DFT results

- AlAu7 [I4/mmm]: revTPSS mean density of states in a window of roughly ±0.2 eV centred on E_F 0.285 states/eV per atom
- YbPdAs [P-62m], at 6 GPa: GGA-PBEsol (remark: doubtful: two programs disagree under PBEsol) mean density of states in a window of roughly ±0.2 eV centred on E_F 0.468 states/eV per atom
- NbW2S6 [Cm]: HSE mean density of states in a window of roughly ±0.2 eV centred on E_F 0.242 states/eV per atom
- γ-CuTi, shear strain of +2.25% between the [001] and [100] directions: PBEsol+D3(BJ)-ATM mean density of states in a window of roughly ±0.2 eV centred on E_F 0.580 states/eV per atom, average v_F 4.018 10⁵ m/s, strain energy 2.280 meV/atom, shearing stress 2.418 GPa
- CoPtFe3Mn3 [P4mm]: r²SCAN mean density of states in a window of roughly ±0.2 eV centred on E_F 0.942 states/eV per atom, degree of spin polarisation around E_F -1.23 %, largest local magnetic moment (spin contribution) 3.072 μB
- Sn2Au3Ni3 [Pm], +1.6% biaxial strain parallel to (001): DFT-LDA (remark: doubtful: the cells may differ in a second way, such as a distortion that only some of them made, so their differences needn't come from the stated change) mean density of states in a window of roughly ±0.2 eV centred on E_F 0.532 states/eV per atom
- PdRhV6 [Pm-3]: r²SCAN mean density of states in a window of roughly ±0.2 eV centred on E_F 1.130 states/eV per atom, G_H 101.1 GPa, polycrystalline Young's modulus (Hill) 263.4 GPa, elastic tensor component C11 406.6 GPa, elastic tensor component C12 130.6 GPa, elastic tensor component C44 81.91 GPa
- Si2C3 [Imma]: HISS mean density of states in a window of roughly ±0.2 eV centred on E_F 0.142 states/eV per atom